Crystal & Case & Theory & Remark & Result \\
\hline
an O vacancy in amorphous Ga-Sn oxide (Ga:Sn = 1:1) & mean over 3 sites with 2 Ga + 1 Sn around the O site & DFT-HSE06 & a learned potential made the glass; probably too shallow; leaves out levels buried in the valence band; some of its traps are shallow in r2SCAN, and may ionise in a larger cell & filled Kohn-Sham defect level relative to the conduction band minimum (charge 0) -1.52 eV \\
an O vacancy in amorphous In-Ge oxide (In:Ge = 5:1) & mean over sites & DFT-HSE06 & a learned potential made the glass; probably too shallow; leaves out levels buried in the valence band, so may be too shallow; some of its traps are shallow in r2SCAN, and may ionise in a larger cell & filled Kohn-Sham defect level relative to the conduction band minimum (charge 0) -1.08 eV \\
interstitial H in amorphous In-W oxide (In:W = 14:1) & mean over sites & HSE06 (relaxed in HSE06) & a learned potential made the glass; not checked against measurements; leaves out levels buried in the valence band, so may be too shallow; some of its traps are shallow in r2SCAN, and may ionise in a larger cell & filled Kohn-Sham defect level relative to the conduction band minimum (charge -1, as a hydroxyl beside two trapped electrons) -0.77 eV \\
V_O in amorphous In-Y-O (In:Y = 5:1 at. ratio) & averaged across sites & DFT-r2SCAN & a learned potential made the glass; probably too shallow; leaves out levels buried in the valence band, so may be too shallow; some of its traps are shallow in r2SCAN, and may ionise in a larger cell & filled Kohn-Sham defect level relative to the conduction band minimum (charge 0) -0.49 eV \\